Computed values

With hybrid DFT (HSE06), we obtain for substitutional Ge on the Se site in freestanding 2H-MoSe2 monolayer (remark: not checked against measurements) a formation energy when neutral (from diamond-structure Ge and solid Se) of 3.00 eV. Calculations on slip by [100] on (001) in NiSi2 in Fm-3m (between atomic planes 1.31 Å apart, under 2% tensile biaxial strain in the plane) with DFT (r2SCAN) (remark: not checked against measurements) yield a unstable stacking fault energy (relaxed only along the normal) of 1667 mJ/m², a fraction of the slip at the energy's maximum (relaxed only along the normal) of 0.38 and a greatest restoring stress (relaxed only along the normal) of 16.91 GPa. Calculations on a C atom (bonded to 2 H and 2 C; C-C 1.52 Å) of intact adsorbed BuSH on Mo(110) surface with a 1/2 ML (2×1) oxygen overlayer in threefold sites (coverage 0.89 per nm²) with r2SCAN ΔSCF on r2SCAN+rVV10 geometries (remark: not checked against measurements; at best metastable, as a reacted form is lower) yield an initial-state part of the C 1s shift (relative to C bonded to 2 H and 2 C in gaseous BuSH, 1.52 and 1.53 Å from its heavy neighbours, after adding the adsorbate-free surface's work function) of 0.96 eV. Calculations on a surface Co atom (bonded to 9 Co, and to O of the adsorbate; 0.1 Å above the adsorbate-free surface's top heavy atom; one of 3 alike) beside adsorbed atomic O on clean (0001) surface of cobalt (coverage 1.19 per nm²) with RPBE ΔSCF on r2SCAN+rVV10 geometries (remark: about the mean of a spin-split line) yield a core-level Co 2p3/2 binding-energy shift (relative to the substrate's own line) of 0.02 eV. With r2SCAN on r2SCAN+rVV10 geometries, we obtain for a Cl atom (in Cl2HSi; bonded to Si; one of 2 alike) of the adsorbed product of the step O-H* + SiHCl3 → O-SiHCl2* + HCl on α-cristobalite SiO2 (101) with silanol number αOH = 4.9 nm⁻² (single silanols) (coverage 0.61 per nm²) (remark: the product may have lower forms) a Bader charge of Cl (ground state) of -0.74 e, a Bader charge of Cl (with the core hole, counting its charge) of 0.04 e, an adsorbate's gain of Bader electrons with the core hole (which overstates the charge transfer) of 0.10 and a range of the initial-state Cl 2p3/2 shifts over the like atoms (highest less lowest) of 0.16 eV. With DFT-LDA, we obtain for TiO2 (rutile phase, 8-f.u. supercell, 1 Ti replaced with Ge) ((101) film clamped to the lattice of IrO2, space group P-1, the ideal rutile cell's axes) (remark: the same calculation in PBEsol on the r2SCAN+rVV10 structure missed its lab check) an optical permittivity along a of 7.09, an optical permittivity along b of 6.87 and an optical permittivity along c of 8.23. With HISS, we obtain for Ga(Si)–C(i) in Si (net spin 1 μB at charge 0 and 0 μB at charge -1, in a metastable form at charge -1) (remark: such values missed their lab check) a vertical photoionization energy (electron release from charge -1) of 0.19 eV and a vertical emission energy if radiative (hole capture at charge -1) of 1.23 eV. Calculations on C(O)–N(O) in m-HfO2 (charge 0, spin 1/2, on the O site with 4 Hf at a mean 2.20 Å and the O site with 3 Hf at a mean 2.08 Å, about C1 symmetry, nucleus: N with 1 C at 1.46 Å and 4 Hf at 2.09 to 2.55 Å, part of the defect, 1.46 Å from the atom with the most spin) with r2SCAN on HSE06 geometries (remark: this charge is never the stable one; in a test radical the isotropic part was over 25% off the all-electron value) yield an isotropic ¹⁴N hyperfine coupling a of 8.73 MHz and an axial ¹⁴N hyperfine coupling b (A∥ = a + 2b) of 7.28 MHz. Calculations on Cr-doped wurtzite AlN with Cr on 25% of cation sites (stress-free, one quasi-random Al36Cr12N48 cell, lowest unconstrained path found for polarization reversal in 48 formula units) with HSE06 on r2SCAN+rVV10 geometries (remark: a structure has almost no gap, so the k-mesh may be too coarse; an electronic state is unsure) yield a theoretical band gap (at the transition state) of 1.25 eV. With hybrid DFT (HSE06), we obtain for an O-site vacancy near the SiO2 (nitrided)/SiC (4H, polar faces) interface (1.5 Å into the amorphous SiO2 from interface 2, the C face, (000-1), of 4H-SiC against nitrided SiO2, at a site bonded to 2 Si) (remark: one site in one model; this method missed its lab check) an isotropic Si-29 hyperfine coupling of the atom with the most spin (charge state +1) of -972.5 MHz. With r2SCAN ΔSCF on HSE06 geometries, we obtain for a Ge atom (bonded to 2 Si at 2.36 to 2.38 Å, 1 Ge at 2.44 Å and 1 Sb at 2.63 Å; bonded to the added Sb; 1.8 Å into the Si0.75Ge0.25 from the Si0.75Ge0.25/SiO2 interface at the channel's lower face) at a Si dangling bond (backed by two Ge and one O) with Sb in place of the Si (charge 0; at the Si0.75Ge0.25/SiO2 interface at the channel's lower face) in a stack of HfO2/SiO2 on strained Si0.75Ge0.25(001) with the in-plane lattice constant of Si (remark: atoms' shifts narrowly missed their lab check; one small model of the interface; the alloy is an ordered stand-in) a core-level Ge 2p binding-energy shift (relative to the mean line inside the Si0.75Ge0.25 without the defect) of -0.02 eV. With r2SCAN+rVV10, we obtain for a lone potassium (K) atom on free-standing monolayer h-BN with a six-atom vacancy (one ring) singly H-terminated at each of 6 rim atoms (at the transition state for passing through) a distance from the sheet's mid-plane of 0.06 Å, a Bader charge of K of 0.77 e, a Hirshfeld moment of K of 0.17 μB, a net spin moment of 1 μB, a shortest K-H distance of 2.30 Å and a shortest K-B distance of 2.80 Å. With PBE0-D3(BJ)//ωB97X-D3(BJ), we obtain for e + GaCl2(OSiH3) → SiH3O + GaCl2+ + 2e (dissociative ionization, gas phase) (remark: not checked against measurements) a thermochemical threshold energy at 0 K of 12.37 eV. Calculations on an H atom (of a hydroxyl; nearest O at 0.983 and 1.90 Å; its O has Ga at 1.85 Å (which has 4 O), In at 2.22 Å (5 O)) at interstitial H (charge -1; as a hydroxyl; nearest metals Ga at 2.3 Å, In at 2.6 Å, Zn at 3.0 Å, Ga at 3.1 Å and In at 3.1 Å) in a-InGaZnO4 at a low density of 4.75 g/cm³ with DFT (r2SCAN) (remark: such values missed their lab check, which had only other elements; a learned potential made the glass; metals trap two of the electrons, and in HSE06 such forms are almost never as stable as charge +1) yield a quadrupole coupling C_Q of ²H of 0.240 MHz and a field-gradient asymmetry η of 0.10. With HSE06 on r2SCAN geometries, we obtain for an O atom (bonded to 2 In and 1 Ga; 2.83 Å from the defect) at an O vacancy holding one H (charge +1; as H on metal; the missing O was bonded to 3 In and 1 Ga; nearest metals In at 1.9 Å, In at 2.2 Å, In at 2.6 Å, Ga at 2.7 Å and In at 3.8 Å) in amorphous In-Ga-Zn oxide (In:Ga:Zn = 3:2:1) (remark: such values missed their lab check; a learned potential made the glass) a quadrupole coupling C_Q of ¹⁷O of 5.59 MHz. With DFT (PBEsol), we obtain for the twin boundary on (21-33) in hcp Re (remark: not checked against measurements) a work of separation of 6.23 J/m².